{"compound": "TaCaBaN3", "space_group": "No. 63", "method": "DFT (r2SCAN)", "principal component of the electric field gradient at the barium site [×10²¹ V/m²]": 15.9, "ηQ(Ba)": 0.25, "magnitude of CQ(Ba) [MHz]": 91.0, "highest NQR transition frequency for Ba [MHz]": 45.9, "principal component of the electric field gradient at the calcium site [×10²¹ V/m²]": 1.98, "ηQ(Ca)": 1}
{"compound": "Al5Zn2Hf", "space_group": "No. 12", "method": "DFT (r2SCAN)", "principal component of the electric field gradient at the hafnium site [×10²¹ V/m²]": -12.1, "ηQ(Hf)": 0.57, "magnitude of CQ(Hf) [MHz]": 983, "highest NQR transition frequency for Hf [MHz]": 204, "principal component of the electric field gradient at the zinc site [×10²¹ V/m²]": -4.60, "ηQ(Zn)": 0.74}